[HSE06 ΔSCF on r²SCAN+rVV10 geometries] (101) face of alpha-cristobalite SiO₂ carrying 4.9 hydroxyls per square nanometre as single silanols, surface O atom (bonded to H, and to C of the adsorbate; accepting an H bond from O, donating an H bond to O; 1.2 Å above the adsorbate-free surface's top heavy atom) beside reacted MeCHO (turned into C2H5O2 (with OH from the slab, on Si)), coverage 0.61 per nm² (remark: its lab check passed, but had no case like this; other products may be lower): O 1s BE (vs. E_vac of the adsorbate-free surface, one-point calibration to experiment) = 538.56 eV, O 1s chemical shift referenced to the substrate's own O 1s line = 0.61 eV